Calculated properties

- single magnesium adatom at a close-packed step of Nb(110): transition-state theory on RPBE with PBEsol's prefactor (remark: the same calculation in r2SCAN+rVV10 missed its lab check on barriers; the slab's magnetism may be an artefact) rate per path of descending the step by a hop (25 °C) 55000 s⁻¹, rate per path of descending the step by a hop (100 °C) 1.9e+06 s⁻¹, rate per path of descending the step by a hop (250 °C) 1.1e+08 s⁻¹, rate per path of descending the step by a hop (400 °C) 1.1e+09 s⁻¹